With r2SCAN with HSE06 band edges, we obtain for S_{F} in fluorite calcium fluoride (under the most favorable growth conditions for the defect) (remark: further charges may be stable) a formation energy (charge +3, Fermi level at VBM) of -4.79 eV, a formation energy (charge +2, Fermi level at VBM) of -2.55 eV, a formation energy (charge +1, Fermi level at VBM) of 0.04 eV, a formation energy (charge 0, Fermi level at VBM) of 3.68 eV and a formation energy (charge -1, Fermi level at VBM) of 8.51 eV. Calculations on Ti-vacancy-assisted migration of Ti-site Sr in anatase titanium dioxide (space group I41/amd, No. 141) (-6 charge state) with r²SCAN (remark: The guest and the vacancy have formal charges of one sign, so they may repel, and be kept together only by the definition) yield an E_mig along [1 0 0] of 1.98 eV and an activation barrier for 3D migration (upper bound) of 2.11 eV. Calculations on the Sc_{Al}-Si_{Al} associate in AlN (aluminum nitride) with HSE06 yield a spin magnetic moment in the +1 charge state of 0 Bohr magnetons, a spin magnetic moment in the 0 charge state of 1 Bohr magnetons and a spin magnetic moment in the -1 charge state of 0 Bohr magnetons. Calculations on Sn_{Bi} in α-bismuth tantalate with r2SCAN with HSE06 band edges (remark: further charges may be stable) yield a (+/−) thermodynamic transition level above the valence band edge of 1.97 eV and a (+/−) thermodynamic transition level below the conduction band edge of 2.48 eV. With HSE06, we obtain for CdLu2S4 thiospinel(111) (outermost layer half a plane of Lu, subsurface Cd, from the bulk band edges) an electron affinity of 3.10 eV. Calculations on trigonal SrS2H2 (space group P-3m1, No. 164) with r2SCAN+rVV10 yield an E_exf per unit area of 14.3 meV/Å², an exfoliation energy of 53 meV atom⁻¹, a monolayer ionization energy of 5.51 eV and a single-layer electron affinity of 0.98 eV. Calculations on Se vacancy in CsCdAsSe3 (space group P21/c) (site 4e at 0.21 0.11 0.47) with r2SCAN+rVV10 with HSE06 band edges (remark: further charges may be stable) yield a ZPL (e⁻ capture at q = +1) of 1.89 eV, a structural relaxation energy after a defect of charge +1 captures an electron of 0.71 eV, an average vibrational quantum for electron capture by a centre of charge +1 of 13 meV, a Huang–Rhys factor S (lower bound, electron capture, q = +1) of 53.3, a classical barrier for nonradiative electron capture in the +1 charge state of 0.49 eV and an emission peak energy for radiative electron capture in charge state +1 of 1.18 eV. With r²SCAN, we obtain for dilute O_{C} in hexagonal Dy5Ge3C (space group P63/mcm, No. 193) (remark: Another defect let the crystal relax to a form that is 6 meV per atom lower, so the crystal may be unstable, though in a metal so small a gain may come from the sampling of k-points; with a chemical potential of -0.37 eV for the replaced atom) a heat of solution with respect to the pure elemental solute of -6.67 eV. Calculations on cubic In2Ba6O(111) (space group Fm-3m, No. 225) (outermost layer Ba3In, subsurface O) with r²SCAN yield an outward relaxation of surface Ba atoms relative to the slab center of 0.03 Å and an outward relaxation of surface In atoms relative to the slab center of -0.40 Å. Calculations on Heusler InAu2Tm(111) (space group Fm-3m, No. 225) (outermost layer In, subsurface Au and, on the other side, outermost layer Au, subsurface Tm) with r²SCAN yield an avg. surface energy γ_s of 1.10 J m⁻² and a mean tensile surface stress τ (in-plane average) of 1.6 N/m. Calculations on the (102) surface of C7H6CuMo2N4O7 (space group P-1) (ending in O over O and OH, from the bulk band edges) with HSE06 yield an electron affinity of 4.62 eV. With HSE06, we obtain for the In_{Si}-N_{Si} associate in Si (silicon) (remark: at or just beyond a band edge in HSE06) a (0/−) thermodynamic transition level above the valence band edge of 1.24 eV and a (0/−) thermodynamic transition level below the conduction band edge of -0.10 eV. With HSE06, we obtain for Cr_{Li} in tetragonal La5Li5Si4N12 (space group P-4b2, No. 117) (Wyckoff position 2c at (0, 0.5, 0)) a (3+/2+) thermodynamic transition level above the valence band edge of 0.88 eV, a (3+/2+) thermodynamic transition level below the conduction band edge of 2.66 eV, a (2+/+) thermodynamic transition level above the valence band edge of 1.57 eV, a (2+/+) thermodynamic transition level below the conduction band edge of 1.97 eV, a (+/0) thermodynamic transition level above the valence band edge of 2.40 eV and a (+/0) thermodynamic transition level below the conduction band edge of 1.14 eV. With r²SCAN, we obtain for Ti3AlN2 MAX phase(0001) (outermost layer Al, subsurface Ti) a WF of 4.12 eV. Calculations on tetragonal BeZn4S5(001) (space group I-4m2, No. 119) (outermost layer half a plane of Be, subsurface S, from the bulk band edges) with r²SCAN yield a VBM depth below vacuum of 6.09 eV. Calculations on Y_{Cd} in rock salt cadmium sulfide (under the most favorable growth conditions for the defect) with r2SCAN with HSE06 band edges (remark: Its formation energy is below zero at every Fermi level, so either the crystal takes up this defect in bulk, or a competing phase that would limit it isn't listed) yield a defect formation energy at mid-gap of -0.98 eV.